Calculated properties

Calculations on YInN2 [P4/mmm] with RPBE (remark: doubtful) yield a density of states within about 0.2 eV of the Fermi level of 0.018 states/eV per atom.
Calculations on an O-for-F substitution (O(F)) in double perovskite AgCs2F6In (8.33% O doping) with vdW-DF2 yield a net spin moment of the cell of 1 μB and a largest spin moment on one atom of 0.443 μB.
With PBEsol0, we obtain for an O-for-N substitution (O(N)) (next to 3 Ge) in ordered Ge1.5Si1.5N4 [No. 174] (1/16 substitution) a calculated widest gap near the Fermi level of 3.862 eV and a calculated gap between filled and empty levels of 0.000 eV.
Calculations on AuPdSn8 [No. 21] with DFT (LDA) yield a density of states within about 0.2 eV of the Fermi level of 0.383 states/eV per atom.
Calculations on a 2D slab of STeW with DFT-PBEsol (remark: doubtful) yield an electron affinity of 4.55 eV.
Calculations on a 2D slab of In6SSe5 [No. 8] (1L) with PBE+D3(BJ) (remark: doubtful) yield a hole mass (harmonic mean over directions) of 4.202 m_e.
With PBE+D4, we obtain for a 2D slab of ordered In0.75Ga0.25Se [No. 8] (1L) (remark: doubtful: it includes the strain energy of another functional's geometry) a formation energy of -0.42 eV per atom.
With DFT-PBE, we obtain for an O-for-N substitution (O(N)) in HfN2W [No. 187] (1/18 substitution) a substitution energy of -0.43 eV.
Calculations on a MoN2V(10-10) slab [No. 164] (thickness t = 9.6 Å) with DFT (r2SCAN) yield a density of states within about 0.2 eV of the Fermi level of 0.473 states/eV per atom.
With PW91, we obtain for Ag2O8ReTc [No. 82] a calculated band gap of 1.66 eV.
Calculations on Ge4TeS3 [Pm-3m] with RPBE yield a shear modulus (Hill average) of 42.22 GPa, a Young's modulus (Hill average) of 100.1 GPa, a Poisson's ratio (Hill average) of 0.185, a longitudinal speed of sound in a polycrystal of 4.825 km/s, a transverse speed of sound in a polycrystal of 2.998 km/s and an elastic Debye temperature of 347.4 K.
With DFT-PBEsol, we obtain for the (010) surface of TaAl [Cmmm] (19.0 Å film) a density of states within about 0.2 eV of the Fermi level of 0.551 states/eV per atom.
Calculations on AlBN2 [No. 44] with hybrid DFT (HSE06) yield a calculated band gap of 3.52 eV.
Calculations on a Zn-for-Ni substitution (Zn(Ni)) in Ni2Pd [No. 139] (1/18 substitution) with DFT-PBE yield a lattice constant a of 2.662 Å, a lattice constant c of 10.64 Å, a mean distance from the doped site to its 12 nearest neighbours of 2.607 Å and a change in volume per atom of 0.643 %.
With DFT (r2SCAN), we obtain for the (010) surface of thallium metavanadate (TlVO3) [No. 57] (thickness t = 21.9 Å) a surface energy of 0.25 J/m².
With SevenNet-l3i5+D3(BJ) (machine-learned potential), we obtain for I2O6Zn [No. 143] (remark: without LO-TO splitting) a highest zone-center phonon of 742 cm⁻¹.
With DFT-PBE, we obtain for the (001) surface of GeSi3 [P2/m] (20.3 Å film, hydrogen-capped) an ionization energy of 4.37 eV.
Calculations on a 2D slab of AlB3N4 with DFT (LDA) yield an ionization energy of 5.86 eV.
With DFT (r2SCAN), we obtain for an ordered Ga0.2Al0.8Sb(100) slab [No. 44] (thickness t = 8.7 Å) a mean distance to the nearest neighbour of 2.656 Å, a distance between the film's outermost nuclei of 7.130 Å and a shortest distance between two atoms of 2.632 Å.
Calculations on the (11-20) surface of GaAlSb2 [R3m] (8.8 Å film) with HSE06@PBE yield an electron affinity of 3.73 eV.
Calculations on a neutral Br-site vacancy (V(Br)) in BrPZn2 [No. 160] (periodic cell with 28 atoms) with DFT-PBEsol yield a mean outward shift of the defect site's first shell of neighbours of -0.625 Å and a largest shift of a host atom of 1.462 Å.
Calculations on a neutral In vacancy (site 1 of 3) in In3AlN4 [P3m1] (32-atom cell) with r2SCAN0 (remark: doubtful: a missing or small moment may come from starting with too little spin, or none) yield a calculated widest gap near the Fermi level of 1.902 eV, a calculated gap between filled and empty levels of 1.902 eV, a net spin moment of the cell of 1 μB and a largest spin moment on one atom of 0.599 μB.
Calculations on a CaF2-type nickel disilicide(110) slab (thickness t = 3.8 Å) with DFT-PBE yield a surface energy of 1.20 J/m².
With vdW-DF, we obtain for a 2D slab of palladium thiophosphate (Pd3P2S8) [No. 164] (1L) an ionization energy of 6.32 eV.
Calculations on the (110) surface of HfTi3N4 [P4/mmm] (8.7 Å film) with DFT-PBE yield a density of states within about 0.2 eV of the Fermi level of 0.506 states/eV per atom.
Calculations on an ordered Sn0.5Ge0.5O2(010) slab [No. 65] (thickness t = 10.0 Å) with PBE+D3 yield an electron affinity of 6.51 eV.
Calculations on t-zirconia with DFT (r2SCAN) yield a calculated widest gap near the Fermi level of 4.571 eV and a calculated gap between filled and empty levels of 4.571 eV. Measurements on it find a band gap of 5.8 eV (tetragonal).
Calculations on a neutral As-site vacancy (V(As)) in AsPSnZn [No. 156] (periodic cell with 36 atoms) with DFT-PBEsol yield a mean outward shift of the defect site's first shell of neighbours of -0.176 Å and a largest shift of a host atom of 0.337 Å.
With hybrid DFT (HSE06), we obtain for a titanium dioxide-II(001) slab [No. 60] (thickness t = 9.8 Å) a calculated smallest direct gap of 4.058 eV. In experiments on bulk TiO2 (anatase, I41/amd), the smallest direct gap is 3.5 eV.
Calculations on a neutral Al-site vacancy (V(Al)) (next to 6 Al, 3 Nb and 3 Ti) in Al2C2NbTi3 [No. 156] (32-atom supercell, referenced to the pure elements) with PET-OMAD-S (machine-learned potential) yield a formation energy of 2.71 eV.
Calculations on Ti2GeSi3 [P2] with DFT (r2SCAN) yield a density of states within about 0.4 eV of the Fermi level of 0.340 states/eV per atom.
With PET-OMat-S (machine-learned potential), we obtain for Cd4Hg2S3Se3 [No. 156] an elastic constant C44 of 13.31 GPa and a Poisson's ratio (Hill average) of 0.350.